compound	symmetry	theory	result
GaBeCuSe$_{3}$	#8	DFT (r2SCAN)	elastic constant C$_{44}$ 45.1 GPa; elastic constant C$_{55}$ 41.2 GPa; elastic constant C$_{66}$ 29.5 GPa; elastic constant C$_{15}$ -1.9 GPa; elastic constant C$_{25}$ -10.5 GPa; elastic constant C$_{35}$ 15.6 GPa
Er3AlC	Pm-3m	hybrid DFT (HSE06)	S (undoped, τ ∝ 1/DOS, 300 K) 15 μV K⁻¹; S (undoped, τ ∝ 1/DOS, 600 K) 9 μV K⁻¹; S (undoped, τ ∝ 1/DOS, 900 K) -3 μV K⁻¹